| formula | symmetry | functional | density of states within about 0.2 eV of the Fermi level [states/eV per atom] |
|---|---|---|---|
| monoclinic MoFeB8 | C2/m | DFT (r2SCAN) | 0.084 |